First-principles data

Calculations on the Cr-Ni-Pd compound CrNi2Pd in #123 with PBEsol yield a longitudinal sound velocity v_l (polycrystalline) of 6.036 km/s, a polycrystalline transverse sound velocity of 3.303 km/s and an elastic-constant Debye temperature T_D of 480.6 K.

With PBEsol, we obtain for HgGaAlTeSe3 in #1 a V/N of 26.9 Å^3/atom.

Calculations on kesterite CuAgZnSnSe4 with PET-OMat-S (machine-learned potential) yield a ΔH_f of -0.37 eV atom⁻¹.

With PBEsol, we obtain for lanthanum gallium copper oxide (La2GaCu3O6) in #12 (remark: doubtful: it relaxed to a cell whose proportions differ from the given one's by over 8%) a static dielectric constant κ of 14.5.